PBE0@PBE predicts that B3 BeTe has a calculated band gap of 3.24 eV. When BeTe (F-43m) is measured, the band gap is 2.8 eV.